compound; functional; remark; thermochemical threshold at 0 K [eV]
the gas-phase dissociative ionization e⁻ + TaFCl3 → TaFCl2 + Cl⁺ + 2 e⁻; r²SCAN-D4//ωB97X-D3(BJ); "not checked against measurements; a ground state's spin is unsure"; 17.42